With one-shot HSE06 on r2SCAN+rVV10 orbitals and geometries, we obtain for a freestanding (011)-oriented Hf0.5Zr0.5O2 thin film 8 cation layers thick, cut from the ferroelectric orthorhombic Pca2_1 phase (slab with 1 O replaced per side in a 37 Å² cell (2 F per replaced atom), c as the polar axis, Hf planes alternating with Zr planes, positive/negative faces defined as cut) (remark: not checked against measurements; the film left that phase as it relaxed, and what it became depends on the search; the k-mesh can miss a band edge) an IP of the P+ surface of 8.54 eV, an IP on the negative side of the polarization of 8.59 eV, an electron affinity (positive polarization face) of 3.03 eV, an electron affinity (EA) on the face with negative polarisation charge of 3.08 eV and a calculated band gap E_g (counting any surface states) of 5.51 eV.
With HSE06 on r2SCAN+rVV10 geometries, we obtain for a free-standing (010) film of 6 cation layers cut from monoclinic (P21/c) HfO2 (at +1.5% biaxial strain, bare) (remark: this method missed its lab check; the k-mesh can miss a band edge) an ionization energy from the bulk VBM averaged over both surfaces of 8.95 eV.